DFT results

DFT (r2SCAN) run on F at the Σ11 (113)[1-10] symmetric tilt grain boundary in fcc Cu, 1.18 solute atoms per nm² (remark: this method missed its lab check) finished: energy change on moving the solute from its most stable bulk Cu site to the most stable segregation site (negative if bound) = -0.47 eV